First-principles data

compound	case	method	remark	E_q − ½(E_(q−1) + E_(q+1)) (> 0: charge state q never stable) [eV]
low-density non-crystalline InGaZnO4 (mass density 5.24 g/cm³)	O vacancy holding one H (charge 0; as H on metal; the missing O was bonded to 2 Ga and 1 Zn; nearest metals Ga at 1.7 Å, Ga at 1.8 Å, Zn at 3.1 Å, Zn at 3.4 Å and In at 3.8 Å)	DFT-HSE06	not checked against measurements; a learned potential made the glass	1.66
amorphous Ga-Zn oxide (Ga:Zn = 1:1)	O vacancy holding one H (charge 0; as H on metal; the missing O was bonded to 2 Ga and 2 Zn; nearest metals Ga at 1.6 Å, Ga at 1.7 Å, Zn at 2.1 Å, Zn at 2.4 Å and Zn at 2.9 Å)	DFT-HSE06	not checked against measurements; a learned potential made the glass	0.96